Calculated properties

Formula & Space group & Functional & ΔE$_{f}$ [eV/atom] \\
\hline
Zn2SnO4 & Cmmm & SevenNet-0 (machine-learned potential) & -1.5 \\